With binary-encounter-Bethe (BEB) theory on Hartree-Fock orbitals with an ωB97M-V threshold, we obtain for gaseous CrCl2 (name: chromium dichloride) (remark: not checked against measurements; Hartree-Fock's electronic state may differ from DFT's) a total electron-impact ionization cross section Q_ion(100 eV) of 9.22 Å², a total electron-impact ionization cross section Q_ion(200 eV) of 7.37 Å², a total electron-impact ionization cross section Q_ion(500 eV) of 4.39 Å² and a total electron-impact ionization cross section Q_ion(1000 eV) of 2.69 Å². With binary-encounter-Bethe (BEB) theory on Hartree-Fock orbitals with an ωB97M-V threshold, we obtain for gaseous GaCl3(thf) (name: trichloro(tetrahydrofuran)gallium) (remark: not checked against measurements) a total electron-impact ionization cross section Q_ion(100 eV) of 21.5 Å², a total electron-impact ionization cross section Q_ion(200 eV) of 17.4 Å², a total electron-impact ionization cross section Q_ion(500 eV) of 10.4 Å² and a total electron-impact ionization cross section Q_ion(1000 eV) of 6.40 Å². With binary-encounter-Bethe (BEB) theory on Hartree-Fock orbitals with an ωB97M-V threshold, we obtain for gaseous ZrF4(thf) (name: tetrafluoro(tetrahydrofuran)zirconium) (remark: not checked against measurements; Hartree-Fock's electronic state may differ from DFT's) a total electron-impact ionization cross section Q_ion(100 eV) of 17.0 Å², a total electron-impact ionization cross section Q_ion(200 eV) of 14.9 Å², a total electron-impact ionization cross section Q_ion(500 eV) of 9.52 Å² and a total electron-impact ionization cross section Q_ion(1000 eV) of 5.97 Å². With binary-encounter-Bethe (BEB) theory on Hartree-Fock orbitals with an ωB97M-V threshold, we obtain for gaseous HfCl4(NCMe) (name: (acetonitrile)tetrachlorohafnium) (remark: not checked against measurements; Hartree-Fock's electronic state may differ from DFT's) a total electron-impact ionization cross section Q_ion(100 eV) of 21.1 Å², a total electron-impact ionization cross section Q_ion(200 eV) of 16.6 Å², a total electron-impact ionization cross section Q_ion(500 eV) of 9.64 Å² and a total electron-impact ionization cross section Q_ion(1000 eV) of 5.82 Å². Calculations on gaseous AlBr3(CO) (name: tribromo(carbonyl)aluminium) with binary-encounter-Bethe (BEB) theory on Hartree-Fock orbitals with an ωB97M-V threshold (remark: not checked against measurements) yield a total electron-impact ionization cross section Q_ion(100 eV) of 15.4 Å², a total electron-impact ionization cross section Q_ion(200 eV) of 11.8 Å², a total electron-impact ionization cross section Q_ion(500 eV) of 6.70 Å² and a total electron-impact ionization cross section Q_ion(1000 eV) of 4.01 Å². With binary-encounter-Bethe (BEB) theory on Hartree-Fock orbitals with an ωB97M-V threshold, we obtain for gaseous MgH(OH) (name: hydrido(hydroxo)magnesium) (remark: not checked against measurements) a total electron-impact ionization cross section Q_ion(100 eV) of 4.77 Å², a total electron-impact ionization cross section Q_ion(200 eV) of 3.72 Å², a total electron-impact ionization cross section Q_ion(500 eV) of 2.17 Å² and a total electron-impact ionization cross section Q_ion(1000 eV) of 1.31 Å². With binary-encounter-Bethe (BEB) theory on Hartree-Fock orbitals with an ωB97M-V threshold, we obtain for gaseous LaBr3 (name: lanthanum tribromide) (remark: not checked against measurements; Hartree-Fock's electronic state may differ from DFT's) a total electron-impact ionization cross section Q_ion(100 eV) of 15.9 Å², a total electron-impact ionization cross section Q_ion(200 eV) of 11.9 Å², a total electron-impact ionization cross section Q_ion(500 eV) of 6.65 Å² and a total electron-impact ionization cross section Q_ion(1000 eV) of 3.95 Å². Calculations on gaseous RuF3Cl (name: chlorotrifluororuthenium) with binary-encounter-Bethe (BEB) theory on Hartree-Fock orbitals with an ωB97M-V threshold (remark: not checked against measurements; its ionization threshold is unsure; Hartree-Fock's electronic state may differ from DFT's; a ground state's spin is unsure) yield a total electron-impact ionization cross section Q_ion(100 eV) of 8.94 Å², a total electron-impact ionization cross section Q_ion(200 eV) of 8.00 Å², a total electron-impact ionization cross section Q_ion(500 eV) of 5.19 Å² and a total electron-impact ionization cross section Q_ion(1000 eV) of 3.28 Å².